First-principles data

When Sc3P [Pnma] is calculated with r2SCAN meta-GGA, the magnetic moment is 0.00 μB/atom.